{"formula": "amorphous Ge40Sb23Te37", "xc": "r2SCAN+rVV10", "remark": "a learned potential made the glass", "phonon heat capacity Cv(500 K) in the harmonic approximation [J/g·K]": 0.236, "phonon heat capacity Cv(600 K) in the harmonic approximation [J/g·K]": 0.237}
{"formula": "amorphous Ti80Nb20 oxide", "xc": "r2SCAN+rVV10", "remark": "a learned potential made the glass; this method failed its lab check; its conductivities tend to be low", "thermal conductivity (Allen-Feldman, 100 K) [W m⁻¹ K⁻¹]": 0.513, "thermal conductivity (Allen-Feldman, 150 K) [W m⁻¹ K⁻¹]": 0.750, "thermal conductivity (Allen-Feldman, 200 K) [W m⁻¹ K⁻¹]": 0.922, "thermal conductivity (Allen-Feldman, 250 K) [W m⁻¹ K⁻¹]": 1.05, "thermal conductivity (Allen-Feldman, 400 K) [W m⁻¹ K⁻¹]": 1.25, "thermal conductivity (Allen-Feldman, 500 K) [W m⁻¹ K⁻¹]": 1.31}